Simulation summary

As measured, SiO2 (amorphous, fused silica) has a band gap of 8.9 eV.
Task: estimate the HSE06@PBE result for SiO2 (I41/amd).
Answer: calculated VBM–CBM gap 8.19 eV

Q: What does PBE give for LaAsTe3 (P2_1/m, monoclinic)?
A: The first-shell ⟨d⟩ at the Te site is 2.650 angstrom.